First-principles data

crystal  space group  case  functional  remark  net spin moment of the cell [μB]  largest spin moment on one atom [μB]
LiSnBr3  P-1  Se substituting for Br (next to 1 Li), 1 in 18  DFT (PBEsol)  doubtful: it relaxed to a cell whose proportions differ from the given one's by over 8%  1  0.222